RPBE run on hexagonal WC [#187], WC-type structure, in shear on (0001) along [2-1-10], other stresses relaxed (remark: the same calculation in r2SCAN missed its lab check; in r2SCAN an instability sets in before the peak) finished: theoretical shear strength at the first true-stress peak = 41.5 GPa